Calculated properties

α-Al₂O₃, Se-for-O substitution, N↑ − N↓ equivalent to 0 μB at q = +4 and 1 μB at q = +3
functional: HISS
remark: it has rearranged away from the named sites; one charge is never the lowest (negative U); an unsure charge correction; this method missed its lab check
ε(3+/4+) − Ev: 3.96 eV
Ec − ε(3+/4+): 5.49 eV

appearance of F⁺ from gaseous C₂F₅I under electron impact (co-products: CF₂ICF₂ + 2 e⁻), parent molecule: pentafluoroiodoethane
functional: B2GP-PLYP-D3(BJ)//ωB97X-D3(BJ)
remark: this method's mean absolute error is over its lab check's limit
thermodynamic threshold (T = 0 K): 22.49 eV

O* on Ru(10-10), O coverage 1.4 atoms/nm², lowest-energy site
functional: RPBE on rescaled rev-vdW-DF2 geometries
remark: the same calculation in rev-vdW-DF2 missed its lab check on pure metals
oxygen chemisorption energy (gas reference: H₂O minus H₂, exothermic negative): -0.07 eV

zinc-blende GaP (F-43m), P vacancy, charge +2, spin 1/2, about C3v symmetry, nucleus: P with 4 Ga at 2.31 to 2.39 Å, 2.31 Å from the atom with the most spin, mean of 3 alike
functional: DD-PBE0 on HSE06 geometries
remark: this charge is never the stable one
Voronoi spin population of the atom: 0.016 electrons

non-crystalline SiO₂ with 4.1 surface OH groups per square nanometer, reaction O-H* + MoO2Cl2 → O-MoO2Cl* + HCl at a full inhibitor layer of butanoic acid (bound by nPrCOOH + OH* → C4H7O2* + H2O; 3.4 per nm²), less one molecule per cell,, A = 1.45 nm² per cell
functional: r²SCAN+rVV10
remark: not checked against measurements; one patch of a glass that a learned potential made; the slab has a lower form
ETS relative to the separated reactants: -0.37 eV
activation energy from the adsorbed state: 0.40 eV
energy of the adsorbed products relative to the separated reactants: -0.51 eV
reaction energy including product desorption, relative to the separated reactants: -0.24 eV

the gas-phase reaction ZnCl(NEt2) → ZnCl(NHEt) + C2H4
functional: PBE0-D3(BJ)
magnitude of the imaginary frequency at the transition state: 1084 cm-1
C···H separation in the TS structure for the bond undergoing scission: 1.703 angstrom
N···C separation in the TS structure for the bond undergoing scission: 1.550 angstrom
internuclear distance of the partially formed N-H bond in the activated complex: 1.149 angstrom

cubic In₂O₃, Fe-for-In substitution, 6-fold O-coordinated In site, mean distance 2.18 Å, total magnetic moment 3 μB for q = +2 and 4 μB for q = +1, metastable configuration for q = +1
functional: DD-r²SCAN
remark: the host also self-traps holes; such barriers missed their lab check, and real ones can be far lower
classical barrier for hole capture at charge state +1 (configuration-coordinate diagram): 0.01 eV
activation barrier for capture of a hole at charge +1, Marcus model: 0.02 eV

Ca-substituted polar orthorhombic HfO₂ with Ca on 3.12% of cation sites and 1.56% of the O sites vacant to compensate it, epitaxially strained to the (001) plane of the polar phase at +1% biaxial strain, in its own lowest-energy orientation, single Hf₃₁CaO₆₃ SQS
functional: DFT (r2SCAN)
remark: not checked against measurements
short lattice constant of the pseudocubic cell: 5.014 angstrom
intermediate pseudocubic lattice constant: 5.084 angstrom
longest edge of the pseudocubic cell: 5.303 angstrom